DFT results

Compound  Space group  Case  Method  Remark  Result
ordered In0.75Ga0.25P0.5As0.5  Pm  neutral arsenic vacancy (V_As) (next to 1 Ga and 3 In), 32 atoms/cell  GGA-PBEsol  -  average outward movement of the atoms coordinating the defect site -0.180 Å; greatest distance moved by any host atom 0.741 Å
GaAl5As2Sb4  C2  neutral antimony vacancy (V_Sb) (next to 3 Al and 1 Ga), 36-atom host supercell, chemical potentials taken from the elemental phases  GGA-PBE  doubtful: it includes the strain energy of another functional's geometry  defect formation energy 2.50 eV
FeSe  P4/nmm  neutral Fe vacancy, under -1.5% of biaxial strain in the (001) plane, 32-atom cell, Se-rich  PET-OMat-S (machine-learned potential)  doubtful: it includes the strain energy of another functional's geometry  defect formation energy -0.14 eV
CaBa2B2O6 (100)  C2/m  t_film = 4.2 Å  AM05  -  calculated minimum vertical band gap 2.671 eV
ordered Hf0.5Zr0.5SO  Cmmm  -  LDA  doubtful: it includes the strain energy of another functional's geometry  formation energy -2.61 eV atom⁻¹
Li4Br3Cl  Pm-3m  -  GGA-PBEsol  -  ⟨ε∞⟩ 3.441; n∞ (orientational average) 1.855; refractive index difference ne − no 0.000
ordered Sr0.5Ca0.5TiO3  I-42m  neutral oxygen vacancy (V_O) (site 2 of 2), 40 atoms/cell  RPBE  doubtful: the moment doesn't fit the electron count, so bands are partly filled on this k-mesh  calculated largest gap near EF 2.244 eV; calculated ε(lowest unoccupied) − ε(highest occupied) 0.000 eV
caesium dichloroiodide  R-3m  selenium atom occupying an iodine lattice site (Se_I), substituted fraction x = 1/8  PBE+D3(BJ)  doubtful: it includes the strain energy of another functional's geometry  energy of substitution 1.59 eV
TlRbO (100)  P4/nmm  t_film = 10.2 Å  GGA-PBEsol  -  calculated minimum vertical band gap 1.276 eV
orthorhombic β-lithium metaaluminate  -  -  GGA-PBEsol  -  mh* (harmonic average over directions) 2.939 m_e
rock-salt niobium(IV) carbide  Fm-3m  tin atom occupying a niobium lattice site (Sn_Nb), 25% Sn doping  GGA-PBE  -  average DOS within approximately ±0.4 eV of the Fermi level 0.440 states/eV per atom
Al4CuPt  R-3m  tin atom occupying an aluminum lattice site (Sn_Al) (10-fold site), substituted fraction x = 1/16  LAK  doubtful: it includes the strain energy of another functional's geometry  energy of substitution 0.67 eV